{"formula": "bare W(110)", "case": "reaction [C6H6N]* + MoF6 → F* + [C6H6N]MoF5* at a full inhibitor layer of aniline (bound by aniline → C6H6N* + ½ H2; 2.7 per nm²), 1.48 nm² cell", "xc": "r²SCAN+rVV10", "remark": "an unconfirmed saddle", "Bader charge on the reacting W atom in the transition state [e]": 0.44, "Bader charge on the reacting N atom in the transition state [e]": -1.24, "Bader charge on the reacting Mo atom in the transition state [e]": 2.61, "Bader charge on the reacting F atom in the transition state [e]": -0.75}